Calculated properties

cubic PbTh7 in Fm-3m, No. 225 was studied in r²SCAN, where its density of states at the Fermi level equals 1.42 per eV per atom. Within r²SCAN, orthorhombic GaNi2Er6 in Immm, No. 71 is found to have a density of states at the Fermi level of 0.78 per eV per atom. monoclinic Zn5Pd2Y4 in P2/m, No. 10 was studied in r²SCAN, where its density of states at the Fermi level equals 0.58 per eV per atom. Within r²SCAN, Fe3Co5 in Fmmm is found to have a density of states at the Fermi level of 0.58 per eV per atom. Within r²SCAN, monoclinic Pd4Ni3V2 in C2/m, No. 12 is found to have a density of states at the Fermi level of 0.84 per eV per atom. tetragonal CdAu5Li2 in I4/mmm, No. 139 was studied in r²SCAN, where its density of states at the Fermi level equals 0.29 per eV per atom. Within r²SCAN, tetragonal Ag3ZrMg2 in P4/mmm, No. 123 is found to have a density of states at the Fermi level of 0.44 per eV per atom. orthorhombic Ga4PdRh3 in Pmmm, No. 47 was studied in r²SCAN, where its density of states at the Fermi level equals 0.55 per eV per atom. Mg4In15Sn in P4/mmm was studied in r²SCAN, where its density of states at the Fermi level equals 0.36 per eV per atom. Within r²SCAN, tetragonal Pt3YB in P4mm, No. 99 is found to have a density of states at the Fermi level of 0.17 per eV per atom. Within r2SCAN+rVV10, monoclinic U2NaCs3Te6 in C2/m, No. 12 is found to have a density of states at the Fermi level of 0.19 per eV per atom. Sr2Ni9Ge in Cmmm was studied in r²SCAN, where its density of states at the Fermi level equals 0.73 per eV per atom. La2Ni2Te in P-6m2 was studied in r2SCAN+rVV10, where its density of states at the Fermi level equals 0.96 per eV per atom. rhombohedral AuTi2C in R-3m, No. 166 was studied in r²SCAN, where its density of states at the Fermi level equals 0.77 per eV per atom. BiTi8O7 in Cmmm was studied in r²SCAN, where its density of states at the Fermi level equals 0.44 per eV per atom. Within r²SCAN, cubic InCu4Ca in F-43m, No. 216 is found to have a density of states at the Fermi level of 0.45 per eV per atom. Nb2PdCu in P4/mmm was studied in r²SCAN, where its density of states at the Fermi level equals 0.65 per eV per atom. Within r²SCAN, monoclinic AgPd3La3 in C2/m, No. 12 is found to have a density of states at the Fermi level of 0.64 per eV per atom. tetragonal AlAgAu2 in P4/mmm, No. 123 was studied in r²SCAN, where its density of states at the Fermi level equals 0.25 per eV per atom. Within r2SCAN+U, trigonal IrNiTeO6 in P-31c, No. 163 is found to have a density of states at the Fermi level of 0.31 per eV per atom. rhombohedral Y8C3Se3S in R-3m, No. 166 was studied in r²SCAN, where its density of states at the Fermi level equals 0.32 per eV per atom. Within r²SCAN, orthorhombic GaSc4O in Cmcm, No. 63 is found to have a density of states at the Fermi level of 0.64 per eV per atom. tetragonal Bi2SnAs3 in I4/mmm, No. 139 was studied in r2SCAN+rVV10, where its density of states at the Fermi level equals 0.39 per eV per atom. cubic Fe3V in Fm-3m, No. 225 was studied in r²SCAN, where its density of states at the Fermi level equals 0.49 per eV per atom.